Computed values

crystal, case, theory, remark, "isotropic W-183 hyperfine coupling constant of the atom with the largest spin density, charge state 0 [MHz]"
W_Hf near the a-HfO2/monolayer WS2 interface, "5.7 Å from interface 1 in a-HfO2, coordinated by 6 O", HSE06+D3(BJ), one site in one model; this method missed its lab check, -92.8